Calculated properties

- CaHgMg2O4 [R3m], P = 20 GPa: r2SCAN+D3(BJ) mean electron effective mass 0.52 m_e
- CuBr [P63mc]: DFT (LDA) (remark: doubtful: it includes the strain energy of another functional's geometry) formation energy -0.43 eV/atom; vs experiment: CuBr (sphalerite, F-43m): formation enthalpy -104.6 kJ/mol
- Cs3F7Mn2O2 [C2/c]: DFT-r2SCAN largest spin moment on one atom 2.580 μB
- sodium indate (NaInO2) [R-3m]: GW (G0W0 from PBE) calculated band gap 3.25 eV; vs experiment: band gap 3.9 eV (powder)